First-principles data

## a C dangling bond (backed by three Si) with added H near the interface of SiO2 on the polar faces of 4H-SiC, 0.9 Å into the 4H-SiC from interface 2, the C face, (000-1), of 4H-SiC against SiO2
HSE06 results
remark: one site in one model; a lower structure may be missing; this method missed its lab check
passivation reaction energy (negative if exothermic) exchanging atoms with H2 molecules (Fermi level at mid-gap of 4H-SiC): -2.16 eV